r²SCAN+U predicts that orthorhombic TlAcFe2O6 (Imm2) has a splitting between the top valence band and the next same-spin band of 0.39 eV.
r²SCAN+U gives monoclinic MnP2O7 (P2_1/c) a splitting between the top valence band and the next same-spin band of 0.00 eV.
r²SCAN+U predicts that tetragonal Ca2CrTaO6 (I4/m) has a splitting between the top valence band and the next same-spin band of 0.24 eV.
r²SCAN+rVV10 predicts that triclinic AlB12H12 (P-1) has a splitting between the top valence band and the next same-spin band of 0.00 eV.
r2SCAN gives rhombohedral Pu4MoO10 (R-3m) a splitting between the top valence band and the next same-spin band of 0.17 eV.
r²SCAN+U gives double perovskite Ca2CoTeO6 a splitting between the top valence band and the next same-spin band of 0.01 eV.
r²SCAN+rVV10 gives triclinic AgCuCl6 (P-1) a splitting between the top valence band and the next same-spin band of 0.17 eV.
r²SCAN+U gives trigonal YNiPuO6 (P-31c) a splitting between the top valence band and the next same-spin band of 0.09 eV.